First-principles data

crystal; case; method; remark; quadrupole coupling C_Q of ¹⁷O [MHz]
a-InGaZnO₄ model prepared by cooling at 270 K/ps; "O atom (bonded to 1 In, 1 Ga and 1 Zn; 2.39 Å from the defect) at interstitial H (charge -1; as H on metal; nearest metals Ga at 1.7 Å, Ga at 1.8 Å, Ga at 2.5 Å, In at 2.8 Å and Ga at 3.2 Å)"; HSE06 on r²SCAN geometries; "such values missed their lab check; a learned potential made the glass; usually not the lowest form at this charge; includes a lasting rearrangement of the glass"; 4.67